Calculated properties

Q: What does ωB97X-D3(BJ) give for the transition state for gas-phase ligand exchange between MoO2I2 and BCl3 to give MoO2ClI and BCl2I (singlet PES, step 2/2)?
A: The r(Mo–I) of the scissile bond is 2.97 Å, the Mayer bond order (MBO) of the Mo–I bond cleaved during the reaction is 0.51, the r(B–Cl) of the scissile bond is 2.45 Å, the Mayer bond order (MBO) of the B–Cl bond cleaved during the reaction is 0.31, the molybdenum–chlorine distance for the bond that the reaction forms is 2.36 Å and the Mayer bond order of the new Mo–Cl bond made by the reaction is 0.79.